First-principles data

At the RPBE ΔSCF on r²SCAN+rVV10 geometries level, a B atom (in B2H4; bonded to 2 H and B, and to 3 Ta of the surface; one of 2 alike) of reacted B2H6 (split into 2 × BH2 (on Ta) and 2 × H (on Ta)) on bare Ta(110) surface (coverage 0.81 × 10¹⁴ cm⁻²) (remark: not checked against measurements; other products may be lower) shows an EB(B 1s) + Φ(adsorbate-free surface) − EB(B 1s, B bonded to 4 H and B in B2H6 gas) of -4.30 eV.